DFT results

We ran r2SCAN on the (11-2) surface of Sr5Ge2N6 (C2/c) and found that its surface formation energy is 0.82 J/m^2. We ran r2SCAN on BaHfSe3 (Pbca) and found that its formation energy is -1.90 eV/atom.